Relaxed structures from a DFT study of Ga on P's site at the P core of the 30° Shockley partial in InP (F-43m)

They can include metastable forms and reference structures, such as a clean host or a free molecule. Learned potentials proposed many of the starting structures, and made any amorphous part.

The defect in the dipole's cell (GaIn288P287), relaxed in r2SCAN:
576
Lattice="22.3452 -20.4671 0.9988 21.172 20.4671 -0.9253 0 0 16.707" pbc="T T T"
P 13.014 9.817 -0.41
In 27.541 7.206 -0.253
P 27.506 9.76 -0.25
In 15.445 10.646 -0.276
In 29.902 10.619 -0.331
P 17.88 6.376 -0.231
P 25.132 6.366 -0.195
In 20.303 7.222 -0.193
P 20.287 9.78 -0.206
In 22.703 10.632 -0.199
P 15.479 13.204 -0.248
P 22.718 13.192 -0.158
In 17.905 14.049 -0.169
In 25.128 14.051 -0.193
In 25.205 3.812 -0.137
P 17.984 16.605 -0.074
P 25.188 16.612 -0.11
In 20.41 17.471 -0.053
P 13.256 -0.513 0.082
In 27.993 -2.975 0.232
In 13.475 -3.095 0.3
P 32.981 -3.732 0.367
In 11.186 -6.641 0.524
In 32.954 -6.309 0.481
P 8.734 -7.313 0.638
P 11.197 -4.15 0.556
In 6.419 -2.973 0.731
In 35.425 -2.925 0.85
P 6.547 -0.395 0.818
In 4.168 0.456 0.968
P 42.982 -0.437 1.1
In 40.585 0.424 1.17
P 35.628 -0.396 1.284
P 4.422 3.005 1.251
In 6.846 3.881 1.342
P 6.92 6.433 1.429
In 35.93 3.873 1.522
P 35.974 6.422 1.564
In 9.36 7.237 1.616
P 11.864 2.929 1.715
P 33.523 3.119 1.693
In 31.143 7.268 1.708
P 31.129 9.812 1.74
In 11.8 10.692 1.662
In 14.274 3.832 1.845
P 14.239 6.39 1.759
P 28.756 6.376 1.83
In 16.666 7.231 1.848
P 16.658 9.789 1.822
In 26.307 10.617 1.844
P 19.156 2.969 1.945
In 28.819 3.818 1.889
P 21.512 6.369 1.902
In 23.926 7.216 1.893
P 23.898 9.772 1.886
In 19.079 10.636 1.881
P 19.104 13.194 1.921
P 26.302 13.171 1.885
In 21.521 14.049 1.938
P 9.926 -0.7 1.977
P 31.262 -0.451 1.977
P 26.416 2.966 1.955
In 21.576 3.814 1.963
P 21.592 16.607 2.031
In 24.008 17.473 1.998
P 16.847 -0.436 2.124
P 24.158 -0.441 2.1
In 19.273 0.417 2.094
In 26.562 0.414 2.067
In 12.163 0.423 2.224
P 19.54 -17.484 2.301
In 21.946 -16.619 2.252
P 22.011 -14.06 2.338
In 24.425 -13.205 2.343
In 21.991 -6.392 2.336
P 21.92 -3.837 2.257
In 17.075 -2.99 2.289
In 24.333 -2.991 2.264
In 33.512 0.653 2.334
In 17.202 -13.201 2.402
P 17.203 -10.646 2.431
P 24.447 -10.646 2.371
In 19.609 -9.797 2.377
In 26.865 -9.793 2.415
P 19.581 -7.24 2.357
P 26.855 -7.236 2.382
P 14.689 -3.855 2.408
P 29.232 -3.83 2.353
In 31.654 -2.946 2.392
In 14.742 -6.418 2.454
In 29.278 -6.385 2.457
P 31.73 -10.659 2.559
In 12.383 -9.869 2.585
P 12.371 -7.329 2.644
P 34.17 -7.203 2.598
In 9.977 -3.175 2.572
In 7.53 -6.451 2.729
In 36.608 -6.391 2.828
P 7.552 -3.904 2.799
P 36.67 -3.834 2.921
In 7.814 0.426 2.91
In 39.12 -3.008 3.02
P 3.028 -0.432 3.076
In 0.627 0.433 3.149
P 39.384 -0.46 3.239
In 36.99 0.368 3.353
P 8.116 2.948 3.395
P 37.106 2.95 3.574
In 10.568 3.745 3.744
P 10.58 6.328 3.723
In 34.779 7.24 3.674
In 32.378 3.975 3.809
P 32.344 6.502 3.801
In 12.998 7.226 3.83
P 13.008 9.798 3.769
In 29.924 10.641 3.839
P 17.883 6.377 3.948
In 27.55 7.228 3.919
P 27.521 9.783 3.924
In 15.436 10.643 3.9
P 15.465 13.205 3.929
P 15.514 2.971 3.96
P 30.03 2.964 3.965
In 17.94 3.821 4.022
In 25.205 3.818 4.035
P 25.143 6.374 3.978
In 20.304 7.223 3.986
P 20.286 9.78 3.971
In 22.701 10.631 3.978
P 22.718 13.19 4.019
In 17.892 14.045 4.011
In 25.127 14.047 3.987
In 30.117 0.386 4.104
P 22.799 2.969 4.057
P 17.961 16.602 4.114
P 25.19 16.609 4.073
In 20.384 17.467 4.127
P 20.537 -0.436 4.171
P 27.723 -0.448 4.192
In 15.659 0.425 4.233
In 22.941 0.417 4.169
P 23.141 -17.474 4.339
In 25.557 -16.609 4.343
In 20.706 -2.987 4.335
In 18.324 -16.634 4.398
P 25.633 -14.049 4.435
In 20.799 -13.21 4.431
P 23.206 -7.239 4.432
In 18.373 -6.397 4.447
P 18.306 -3.84 4.368
P 25.558 -3.839 4.372
In 27.979 -2.989 4.415
P 13.245 -0.447 4.385
P 18.393 -14.071 4.476
In 28.049 -13.181 4.508
P 20.814 -10.65 4.463
P 28.089 -10.623 4.519
In 16.002 -9.809 4.531
In 23.226 -9.797 4.455
P 15.975 -7.256 4.522
In 25.624 -6.394 4.458
P 32.996 -3.72 4.542
In 13.474 -3.003 4.49
P 13.612 -10.688 4.64
In 30.519 -9.777 4.627
P 30.535 -7.206 4.566
In 11.13 -6.419 4.703
In 32.957 -6.301 4.657
P 8.733 -7.275 4.809
P 11.087 -3.843 4.752
In 6.433 -3.012 4.924
In 35.466 -2.968 5.021
P 6.691 -0.446 5.05
In 33.596 0.644 5.133
In 4.271 0.434 5.157
P 42.911 -0.44 5.282
In 40.515 0.425 5.369
P 4.439 2.99 5.42
P 35.848 -0.472 5.487
In 6.872 3.835 5.473
P 6.928 6.397 5.587
In 35.958 3.875 5.681
P 35.986 6.421 5.748
In 9.358 7.224 5.78
In 11.796 10.687 5.835
P 11.83 2.886 5.91
P 33.567 3.094 5.865
P 14.225 6.364 5.938
In 31.138 7.284 5.907
P 31.128 9.827 5.921
In 14.261 3.799 6.022
In 28.808 3.826 6.031
P 28.752 6.385 6.003
In 16.653 7.221 6.023
P 16.65 9.781 5.996
In 26.312 10.616 6.021
P 19.182 2.977 6.119
P 26.408 2.97 6.128
In 21.595 3.824 6.14
P 21.523 6.377 6.077
In 23.936 7.22 6.067
P 23.903 9.775 6.062
In 19.073 10.628 6.056
P 19.1 13.186 6.095
P 26.302 13.17 6.067
In 21.515 14.044 6.113
P 31.465 -0.38 6.18
P 21.58 16.602 6.201
In 23.989 17.476 6.17
P 16.974 -0.44 6.268
P 24.126 -0.441 6.284
In 19.362 0.427 6.258
In 26.522 0.416 6.263
In 21.928 -16.616 6.431
P 21.916 -3.835 6.438
In 24.328 -2.989 6.444
P 19.52 -17.483 6.478
P 22.003 -14.057 6.514
In 24.414 -13.194 6.518
P 24.445 -10.636 6.547
P 19.581 -7.238 6.539
In 21.99 -6.39 6.516
P 14.72 -3.87 6.542
P 29.256 -3.804 6.527
In 17.104 -2.993 6.453
In 17.21 -13.198 6.578
P 17.208 -10.644 6.614
In 19.612 -9.795 6.557
In 26.864 -9.78 6.596
P 26.863 -7.221 6.559
In 14.763 -6.426 6.613
In 29.288 -6.365 6.632
In 31.683 -2.902 6.568
In 12.089 0.397 6.551
P 31.729 -10.67 6.731
In 12.382 -9.858 6.718
P 12.376 -7.315 6.727
P 34.167 -7.208 6.774
In 7.533 -6.462 6.917
In 9.93 -3.127 6.939
In 36.604 -6.397 7.018
P 7.529 -3.914 7.016
P 36.659 -3.841 7.129
In 39.102 -2.994 7.21
P 2.999 -0.427 7.208
In 0.608 0.438 7.288
In 7.677 0.448 7.252
P 39.332 -0.443 7.462
In 36.936 0.444 7.607
P 8.085 2.971 7.581
P 9.926 -0.643 7.743
P 37.108 2.998 7.767
In 34.767 7.253 7.846
In 10.552 3.757 7.922
P 10.571 6.336 7.897
P 13.007 9.8 7.943
In 32.364 3.89 7.956
P 32.353 6.443 7.966
In 12.993 7.228 8.001
In 29.912 10.634 8.022
P 15.549 2.98 8.13
P 29.993 2.998 8.13
P 17.893 6.392 8.121
In 27.548 7.215 8.101
P 20.287 9.785 8.148
P 27.515 9.771 8.103
In 15.438 10.638 8.077
P 15.474 13.197 8.106
In 30.167 0.451 8.209
P 22.804 2.97 8.24
In 17.963 3.84 8.189
In 25.212 3.819 8.217
P 25.14 6.374 8.159
In 20.313 7.231 8.16
In 22.702 10.63 8.154
P 22.707 13.186 8.197
In 17.9 14.045 8.187
In 25.114 14.035 8.165
P 27.769 -0.43 8.338
P 17.979 16.601 8.283
P 25.14 16.591 8.251
In 20.403 17.47 8.31
P 20.534 -0.432 8.382
In 15.854 0.445 8.364
In 22.936 0.417 8.37
P 23.138 -17.472 8.506
In 25.556 -16.605 8.503
P 25.568 -3.826 8.547
In 20.703 -2.984 8.518
P 13.522 -0.488 8.467
In 18.336 -16.624 8.585
P 25.629 -14.048 8.601
In 20.802 -13.205 8.611
P 20.819 -10.646 8.641
In 23.229 -9.792 8.634
P 23.212 -7.234 8.609
In 18.367 -6.396 8.628
In 25.627 -6.381 8.633
P 18.3 -3.837 8.554
In 13.55 -3.046 8.647
In 27.99 -2.972 8.584
P 18.397 -14.063 8.657
In 28.054 -13.204 8.666
P 28.089 -10.639 8.688
In 15.99 -9.809 8.709
P 15.965 -7.251 8.704
P 30.529 -7.211 8.74
P 32.981 -3.732 8.72
P 13.588 -10.662 8.807
In 30.514 -9.782 8.796
In 32.953 -6.31 8.833
In 11.184 -6.587 8.852
P 11.236 -4.069 8.865
P 8.742 -7.29 8.988
In 6.357 -3.008 9.112
In 35.426 -2.926 9.203
P 6.399 -0.442 9.249
In 4.067 0.474 9.358
P 42.975 -0.439 9.469
In 40.579 0.422 9.53
P 35.63 -0.396 9.637
P 4.407 3.011 9.6
In 6.854 3.847 9.654
P 6.917 6.406 9.769
In 35.931 3.871 9.877
P 35.976 6.421 9.919
P 9.978 -0.647 9.988
P 11.887 2.938 10.049
P 33.524 3.119 10.046
In 9.35 7.235 9.952
In 11.797 10.689 10.011
P 14.244 6.395 10.107
In 31.146 7.274 10.06
P 31.133 9.819 10.091
In 14.297 3.839 10.18
In 28.82 3.821 10.243
P 28.758 6.381 10.184
In 16.671 7.238 10.199
In 23.936 7.225 10.248
P 16.659 9.794 10.176
P 23.907 9.781 10.239
In 19.081 10.639 10.235
In 26.317 10.627 10.198
P 26.315 13.184 10.238
P 31.26 -0.45 10.329
P 19.177 2.978 10.298
P 26.418 2.97 10.311
In 21.591 3.825 10.317
P 21.523 6.38 10.255
P 19.105 13.196 10.277
In 21.521 14.05 10.297
In 12.24 0.425 10.447
In 26.564 0.417 10.424
P 21.591 16.608 10.393
In 24.006 17.475 10.373
P 16.949 -0.432 10.508
P 24.16 -0.437 10.463
In 19.346 0.429 10.473
In 21.938 -16.617 10.608
P 21.923 -3.834 10.615
In 17.107 -2.987 10.645
In 24.335 -2.987 10.621
P 19.534 -17.484 10.657
P 22.006 -14.058 10.692
In 24.418 -13.202 10.696
P 24.443 -10.642 10.724
In 19.611 -9.796 10.732
P 19.584 -7.239 10.715
P 26.852 -7.23 10.732
In 21.993 -6.39 10.692
P 29.23 -3.828 10.705
In 31.653 -2.945 10.744
In 33.512 0.652 10.685
In 17.203 -13.201 10.756
P 17.205 -10.646 10.787
In 26.86 -9.786 10.763
In 14.759 -6.42 10.802
In 29.277 -6.383 10.809
P 14.72 -3.859 10.756
In 9.977 -3.12 10.846
P 31.726 -10.661 10.905
In 12.384 -9.854 10.921
P 34.168 -7.206 10.95
P 12.375 -7.31 10.959
In 7.544 -6.435 11.087
In 36.606 -6.393 11.182
P 7.57 -3.88 11.151
In 7.832 0.426 11.177
P 36.669 -3.836 11.275
In 39.118 -3.008 11.377
P 3.004 -0.431 11.476
In 0.61 0.437 11.528
P 39.381 -0.46 11.599
In 36.988 0.368 11.709
P 8.129 2.945 11.723
P 37.105 2.951 11.93
In 10.567 3.781 12.046
In 34.777 7.25 12.023
P 10.578 6.353 12.062
P 13.01 9.807 12.12
In 32.379 3.977 12.161
P 32.345 6.504 12.153
In 13.001 7.237 12.172
In 29.925 10.643 12.193
P 15.517 2.978 12.309
P 30.031 2.965 12.318
P 17.887 6.381 12.299
P 25.144 6.376 12.334
In 20.309 7.228 12.338
In 27.552 7.23 12.274
P 20.294 9.786 12.324
P 27.522 9.785 12.278
In 15.439 10.648 12.253
In 22.71 10.64 12.331
P 15.467 13.209 12.283
In 25.147 14.062 12.344
P 22.801 2.97 12.416
In 17.948 3.825 12.37
In 25.207 3.82 12.391
P 22.734 13.2 12.373
In 17.894 14.047 12.368
P 25.237 16.627 12.428
P 27.724 -0.448 12.548
In 22.953 0.419 12.542
In 30.118 0.387 12.458
P 17.963 16.603 12.472
In 20.386 17.468 12.489
P 13.24 -0.458 12.643
P 20.552 -0.436 12.563
In 15.676 0.432 12.551
P 23.137 -17.47 12.693
In 25.553 -16.604 12.696
P 18.31 -3.843 12.735
P 25.559 -3.839 12.728
In 20.711 -2.989 12.698
In 18.323 -16.632 12.755
P 18.393 -14.069 12.832
P 25.63 -14.045 12.786
In 20.798 -13.209 12.787
In 28.045 -13.173 12.837
P 20.814 -10.649 12.819
In 23.226 -9.797 12.811
P 23.206 -7.239 12.788
In 18.374 -6.399 12.805
In 25.624 -6.393 12.813
In 13.474 -3.027 12.822
In 27.98 -2.988 12.77
P 28.088 -10.617 12.861
In 16.001 -9.809 12.885
P 15.974 -7.255 12.88
P 30.535 -7.205 12.916
P 32.994 -3.72 12.894
P 13.607 -10.676 12.983
In 30.519 -9.775 12.975
In 11.132 -6.421 13.02
In 32.957 -6.3 13.008
P 11.088 -3.852 13.022
P 8.738 -7.274 13.16
In 6.492 -2.98 13.306
In 35.464 -2.968 13.375
P 6.815 -0.409 13.404
In 4.351 0.433 13.506
In 33.596 0.646 13.485
P 42.904 -0.44 13.656
In 40.51 0.427 13.731
P 35.845 -0.472 13.842
P 4.454 2.995 13.764
In 6.866 3.884 13.779
P 6.928 6.435 13.92
In 35.956 3.882 14.035
P 35.982 6.429 14.099
In 9.365 7.238 14.13
P 11.82 3.002 14.235
P 33.566 3.096 14.218
In 11.8 10.694 14.188
P 14.231 6.395 14.289
In 31.138 7.283 14.26
P 16.658 9.79 14.349
P 31.127 9.824 14.274
In 14.287 3.84 14.369
In 28.808 3.825 14.385
P 21.518 6.373 14.431
P 28.752 6.383 14.357
In 16.665 7.232 14.375
In 23.932 7.22 14.422
P 23.904 9.776 14.416
In 19.082 10.634 14.41
In 26.314 10.622 14.376
P 19.111 13.192 14.448
P 26.318 13.177 14.421
P 31.466 -0.38 14.533
P 19.167 2.972 14.475
P 26.408 2.968 14.483
In 21.585 3.818 14.495
In 21.527 14.05 14.465
In 24.018 17.482 14.521
P 16.908 -0.445 14.632
In 19.318 0.421 14.624
In 26.526 0.415 14.622
P 21.604 16.608 14.553
P 24.132 -0.444 14.651
In 12.116 0.53 14.701
P 19.522 -17.481 14.833
In 21.931 -16.615 14.788
P 21.918 -3.839 14.799
In 17.082 -3.001 14.808
In 24.33 -2.993 14.802
P 22.005 -14.056 14.87
In 17.209 -13.196 14.933
In 24.418 -13.195 14.874
P 24.448 -10.636 14.901
In 19.61 -9.795 14.913
In 26.867 -9.783 14.947
P 19.579 -7.239 14.898
P 26.865 -7.224 14.912
In 21.99 -6.394 14.873
P 14.692 -3.866 14.902
P 29.258 -3.806 14.88
In 31.683 -2.902 14.921
P 17.204 -10.641 14.971
In 14.749 -6.427 14.966
In 29.29 -6.367 14.986
P 31.732 -10.658 15.082
In 12.378 -9.853 15.065
P 12.361 -7.309 15.069
P 34.168 -7.202 15.126
In 7.551 -6.444 15.275
In 10.055 -3.101 15.255
In 36.605 -6.393 15.371
P 7.615 -3.901 15.367
P 36.658 -3.839 15.482
P 3.042 -0.42 15.546
In 39.1 -2.992 15.564
In 0.642 0.44 15.639
In 7.894 0.643 15.551
P 39.324 -0.441 15.819
P 8.074 3.141 15.928
In 36.93 0.448 15.962
P 37.107 3.002 16.119
In 34.764 7.26 16.199
Ga 10.059 -0.718 16.303
In 10.556 3.805 16.297
In 32.364 3.89 16.309
P 10.585 6.375 16.255
P 32.352 6.443 16.319
In 13.005 7.25 16.362
P 15.506 2.966 16.485
P 29.994 2.997 16.483
In 17.937 3.819 16.545
In 30.171 0.451 16.563
P 22.795 2.964 16.594
P 20.507 -0.438 16.735
P 27.774 -0.433 16.694
In 15.684 0.416 16.687
In 22.917 0.411 16.724
P 23.154 -17.47 16.858
In 18.336 -16.622 16.939
In 25.575 -16.609 16.859
P 18.283 -3.837 16.91
P 25.572 -3.832 16.902
In 20.689 -2.99 16.872
P 18.397 -14.062 17.011
P 25.638 -14.05 16.955
In 20.803 -13.206 16.966
In 28.06 -13.2 17.02
P 20.82 -10.647 16.995
P 28.092 -10.636 17.042
In 23.232 -9.795 16.989
P 23.214 -7.238 16.964
In 18.356 -6.396 16.983
In 25.631 -6.388 16.988
In 15.983 -9.805 17.064
P 15.951 -7.247 17.061
P 30.532 -7.212 17.095
P 13.579 -10.654 17.162
In 30.518 -9.782 17.154
